Formula	System	Functional	Remark	Result
Ti at Hf's lattice site in an m-HfO2(010) stack between TiN(001) electrodes, excess O 3.7 nm⁻²	10.6 Å from the electrode's outer plane at interface 2, in the monoclinic HfO2, at a site bonded to 7 O, 9.4×10¹³ per cm²	LAK	one site in one model; not checked against measurements	formation energy at the electrode's Fermi level (against hcp Ti and hcp Hf) 1.61 eV
interstitial O in a stack of amorphous SiO2 between W(110) electrodes with 1.8 more O per nm²	8.6 Å from the electrode's outer plane at interface 2, in the amorphous SiO2, 8.8×10¹³ per cm²	LAK	one site in one model; a lone defect's would differ; only one void was searched; not checked against measurements	defect formation energy at the electrode Fermi level, referenced to O2 molecules 0.66 eV
O_i in a supercell of m-ZrO2(010) between TiN(001) electrode slabs with an added 5.5 O per nm²	10.4 Å from the electrode's outer plane at interface 1, in the monoclinic ZrO2, 9.2×10¹³ per cm²	LAK	one site in one model; the defect moves or rebonds away from this site; a lone defect's would differ; only one void was searched; not checked against measurements	defect formation energy at the electrode Fermi level, referenced to O2 molecules -0.53 eV
V_O in an amorphous-HfO2 stack between TaN(001) electrodes	9.1 Å from the electrode's outer plane at interface 1, in the amorphous HfO2, at a site bonded to 4 Hf, 8.0×10¹³ per cm²	r²SCAN	one site in one model; not checked against measurements	defect formation energy at the electrode Fermi level, referenced to O2 molecules 6.32 eV; ΔE_scav for O from this site to an interstitial position in the bulk-like part of the electrode (< 0 favourable) 5.29 eV; energy to transfer this site's O onto an already vacant N site of the electrode (negative if energetically favourable) 4.40 eV; energy to move O from this site to the nearer interface (negative if favorable) 1.02 eV
Si on Al's site in a stack of amorphous Al2O3 between Mo(110) electrodes with 6.2 more O per nm²	2.9 Å from the electrode's outer plane at interface 1, at a site bonded to 5 O, 8.9×10¹³ per cm²	PBEsol	one site in one model; includes another atom's leaving its site; includes a wider rearrangement of the stack; not checked against measurements	formation energy at the electrode's Fermi level (against Si and fcc Al) 0.58 eV
F on O's site in a stack of monoclinic HfO2(010) between W(110) electrodes	9.7 Å from the electrode's outer plane at interface 1, in the monoclinic HfO2, at a site bonded to 3 Hf, 9.4×10¹³ per cm²	LAK	one site in one model; not checked against measurements	ΔEf at the gate-electrode Fermi level, F2 and O2 molecules as references 0.32 eV
O interstitial in a Mo(110)/monoclinic HfO2(010)/Mo(110) stack	1.5 Å from the electrode's outer plane at interface 1, 9.4×10¹³ per cm²	r²SCAN	one site in one model; not checked against measurements	defect formation energy at the electrode Fermi level, referenced to O2 molecules -4.68 eV
an O vacancy in a stack of orthorhombic Hf0.5Zr0.5O2 between W(001) electrodes with 6.0 more O per nm²	8.9 Å from the electrode's outer plane at interface 2, in the orthorhombic Hf0.5Zr0.5O2, at a site bonded to 2 Hf + 1 Zr, 7.5×10¹³ per cm²	HSE06	one site in one model; includes a wider rearrangement of the stack; not checked against measurements	defect formation energy at the electrode Fermi level, referenced to O2 molecules 5.47 eV; ΔE_scav for O from this site to an interstitial position in the bulk-like part of the electrode (< 0 favourable) 5.76 eV; energy to move O from this site to the nearer interface (negative if favorable) 2.42 eV
N_O in orthorhombic Hf0.5Zr0.5O2 between TiN(111) electrodes with 5.6 extra O per nm²	1.3 Å from the electrode's outer plane at interface 2, at a site bonded to 3 Ti + 1 Zr, 6.3×10¹³ per cm²	r²SCAN	one site in one model; not checked against measurements	ΔEf at the gate-electrode Fermi level, N2 and O2 molecules as references 2.24 eV
interstitial O in a stack of amorphous SiO2 between TiN(001) electrodes with 1.7 more O per nm²	2.2 Å inside the electrode from interface 1, 8.6×10¹³ per cm²	LAK	one site in one model; the defect moves or rebonds away from this site; not checked against measurements	defect formation energy at the electrode Fermi level, referenced to O2 molecules -2.19 eV
F in place of O in the a-Ta2O5 stack between TiN(001) electrodes, with an added 5.2 O/nm²	10.6 Å from the electrode's outer plane at interface 1, in the amorphous Ta2O5, at a site bonded to 2 Ta, 8.6×10¹³ per cm²	LAK	one site in one model; includes a wider rearrangement of the stack; not checked against measurements	ΔEf at the gate-electrode Fermi level, F2 and O2 molecules as references -0.47 eV
H_i in the W(110)/a-Al2O3/W(110) stack with 6.2 excess O per nm²	8.6 Å from the electrode's outer plane at interface 1, in the amorphous Al2O3, 8.8×10¹³ per cm²	HSE06	one site in one model; a lone defect's would differ; only one void was searched; not checked against measurements	defect formation energy at the electrode Fermi level, referenced to H2 molecules -0.63 eV
F_i in the Mo(110)/a-SiO2/Mo(110) stack with 1.8 excess O per nm²	2.8 Å inside the electrode from interface 1, 8.9×10¹³ per cm²	LAK	one site in one model; includes a wider rearrangement of the stack; not checked against measurements	defect formation energy at the electrode Fermi level, referenced to F2 molecules 0.60 eV
Ta-for-Hf substitution in a monoclinic HfO2(001) stack with TaC(001) electrodes on both sides	3.3 Å from the electrode's outer plane at interface 1, in the monoclinic HfO2, at a site bonded to 1 C + 5 O, 7.5×10¹³ per cm²	HSE06	one site in one model; the defect moves or rebonds away from this site; includes another atom's leaving its site; includes a wider rearrangement of the stack; a hybrid's energy for a metal is a doubtful reference; not checked against measurements	formation energy at the electrode's Fermi level (against bcc Ta and hcp Hf) 1.52 eV
extra H atom at an interstitial site in an Pt(111)/a-Al2O3/Pt(111) sandwich	1.1 Å from the electrode's outer plane at interface 1, 9.9×10¹³ per cm²	PBEsol	one site in one model; not checked against measurements	defect formation energy at the electrode Fermi level, referenced to H2 molecules -0.57 eV
N in place of O in the a-Al2O3 stack between TiN(001) electrodes	2.1 Å from the electrode's outer plane at interface 1, at a site bonded to 3 Al + 1 Ti, 8.6×10¹³ per cm²	LAK	one site in one model; includes a wider rearrangement of the stack; not checked against measurements	ΔEf at the gate-electrode Fermi level, N2 and O2 molecules as references 2.75 eV
F on O's site in a stack of amorphous Al2O3 between TaN(001) electrodes with 4.8 more O per nm²	2.1 Å from the electrode's outer plane at interface 1, at a site bonded to 2 Al + 1 Ta, 8.0×10¹³ per cm²	PBEsol	one site in one model; not checked against measurements	ΔEf at the gate-electrode Fermi level, F2 and O2 molecules as references -0.10 eV
extra O atom at an interstitial site in an Pt(111)/a-HfO2/Pt(111) sandwich	1.9 Å from the electrode's outer plane at interface 2, 9.9×10¹³ per cm²	HSE06	one site in one model; includes a wider rearrangement of the stack; run without spin; not checked against measurements	defect formation energy at the electrode Fermi level, referenced to O2 molecules -1.20 eV
N on O's site in a stack of amorphous HfO2 and amorphous SiO2 between TiN(001) electrodes with 1.7 more O per nm²	2.0 Å from the electrode's outer plane at interface 1 (with the amorphous HfO2), at a site bonded to 2 Hf + 1 Ti, 8.6×10¹³ per cm²	r²SCAN	one site in one model; not checked against measurements	ΔEf at the gate-electrode Fermi level, N2 and O2 molecules as references 3.37 eV
N on O's site in a stack of amorphous SiO2 between Ru(0001) electrodes with 1.1 more O per nm²	9.7 Å from the electrode's outer plane at interface 1, in the amorphous SiO2, at a site bonded to 2 Si, 10.5×10¹³ per cm²	HSE06	one site in one model; includes a wider rearrangement of the stack; a lone defect's would differ; includes a false magnetism of the electrode; far spins add noise; not checked against measurements	ΔEf at the gate-electrode Fermi level, N2 and O2 molecules as references 4.97 eV